First-principles data

Q: What does PBEsol ΔSCF on r²SCAN+rVV10 geometries give for a surface Rh atom (bonded to 9 Rh, and to C and Al of the adsorbate; 0.2 Å above the adsorbate-free surface's top heavy atom) beside intact adsorbed AlMeCl2 on bare Rh(111) (coverage 1.01 per nm²) (remark: its lab check passed, but had no case like this)?
A: The core-level Rh 3d5/2 binding energy (from the Fermi level, calibrated to one measured line) is 307.12 eV and the core-level Rh 3d5/2 binding-energy shift (relative to the substrate's own line) is -0.10 eV.